According to r2SCAN with HSE06's shift, amorphous Si20.4Al12.6P2.1O64.9 (remark: a learned potential made the glass) has a theoretical optical band gap (Tauc) of 6.64 eV and an index of refraction at 633 nm of 1.499.
According to r2SCAN with HSE06's shift, amorphous Hf14.3Si8.1Zr7.8Al3.7O66 (remark: a learned potential made the glass) has a theoretical optical band gap (Tauc) of 5.60 eV and an index of refraction at 633 nm of 1.911.